First-principles data

* otherwise passivated Si(001)-(2×1):H surface, reaction GeCl3* + H* → GeCl2* + HCl(g) (elimination from an adsorbed fragment; the group's Cl leaves with the other site's H) at neighbouring atoms of two dimers in one row (Ge-GeCl3 and Ge-H), simulation box cross-sectional area: 2.36 nm2: rev-vdW-DF2//r2SCAN+rVV10 (remark: not checked against measurements) ΔE_rxn to the separated products at the best site found 1.22 eV
* CH₃OH* → CH₂OH* + H* on Ir(211) already carrying 9.1 × 10¹⁴ CO/cm², slab area 1.09 × 10⁻¹⁴ cm² per cell: optB88-vdW//rev-vdW-DF2 (remark: not checked against measurements; the layer rearranges into a higher form than its reference, and a lower one may exist) reaction energy with each species adsorbed separately 0.38 eV
* the reaction CH3CH2OH* → CH3CH2O* + H* on Mo(110) precovered with 5.3 I per nm², 1.12 nm² cell: optB88-vdW//rev-vdW-DF2 (remark: not checked against measurements; the layer rearranges into a higher form than its reference, and a lower one may exist) reaction energy with each species adsorbed separately -1.01 eV
* CH₃OH* → CH₃O* + H* on Cp-precovered Rh(211) (1.7 Cp/nm²), slab area 1.78 × 10⁻¹⁴ cm² per cell: RPBE//rev-vdW-DF2 (remark: not checked against measurements; the search may have missed a lower arrangement of the layer) reaction energy with each species adsorbed separately -0.57 eV
* reaction Zr(CH3CH(CH2)CH3)Cl3* → Zr(CH3C(CH2)CH3)Cl3* + H* on Al-terminated D023-ZrAl3(110): rev-vdW-DF2 (remark: this method puts whole depositions too far uphill) reaction energy with each species adsorbed separately 0.04 eV
* the reaction CHNH* → CH* + NH* on Al/Cu-terminated η2-CuAl(001) (axes b < c < a): r2SCAN+rVV10//rev-vdW-DF2 (remark: not checked against measurements) reaction energy with each species adsorbed separately 0.13 eV
* Si₃H₈(ads) → SiH₃SiH₂SiH₂(ads) + H(ads) on iPr-amd-precovered (1.3 nm⁻²) Co/Si-terminated CoSi(100), 1.56 nm² cell, iPr-amd: N,N'-diisopropylacetamidinate: RPBE//rev-vdW-DF2 (remark: not checked against measurements; an adsorbate has partly split; an adsorbed state may be short-lived; it may split as it lands) reaction energy with each species adsorbed separately 0.01 eV
* reaction HfCpCl2* → HfCl2* + (Cp)* on Hf/N-terminated HfN(100): RPBE//rev-vdW-DF2 (remark: this method puts whole depositions too far uphill) reaction energy with each species adsorbed separately 0.53 eV
* step cyclo[CH₂CH₂CH₂CHCH]* → cyclo[CH₂CH₂CHCHCH]* + H* on silicon-terminated HfSi(210) (axes b < c < a): RPBE//rev-vdW-DF2 (remark: not checked against measurements) reaction energy with each species adsorbed separately 0.85 eV
* H loss from adsorbed AlH(CH₃)₂ to give Al(CH₃)₂* and H* on the Al/Co termination of CoAl(110) after preadsorption of 6.6 CH₃/nm², slab area 0.91 × 10⁻¹⁴ cm² per cell: RPBE//rev-vdW-DF2 (remark: this method puts whole depositions too far uphill; the layer rearranges into a higher form than its reference, and a lower one may exist; an adsorbed state may be short-lived) reaction energy with each species adsorbed separately -0.02 eV
* reaction of adsorbed HI with adsorbed O to give adsorbed OH and adsorbed I on the (0001) surface of Ti₅Si₃ terminated by both Si and Ti: r2SCAN+rVV10//rev-vdW-DF2 (remark: not checked against measurements; run without spin, with rev-vdW-DF2's change with spin added; the program warned about an electronic state; an adsorbed atom has sunk below the surface) reaction energy with each species adsorbed separately -1.17 eV
* surface reaction AlH(CH₃)₂Cl* → AlH(CH₃)Cl* + CH₃* on θ-phase CuAl₂(101) (Al/Cu termination): r2SCAN+rVV10//rev-vdW-DF2 (remark: this method puts whole depositions too far uphill; a bond is so stretched that an adsorbate may be little more than its pieces) reaction energy with each species adsorbed separately 0.06 eV